{"compound": "SrF2(111) surface", "system": "top Sr atom (originally bonded to 7 F) carrying 2 dmae (the surface has 2 F fewer; dmae = 2-dimethylaminoethoxide), periodic surface cell, 1.29 nm² in area", "method": "r2SCAN+rVV10", "remark": "crowded by its periodic images", "Sr Bader charge [e]": 1.70, "sum of the Bader charges of the ligands [e]": -1.63, "outward atomic displacement of Sr [Å]": 0.00, "shortest Sr–surface bond length [Å]": 2.48, "number of bonds anchoring the strontium atom to the surface that remain": 5}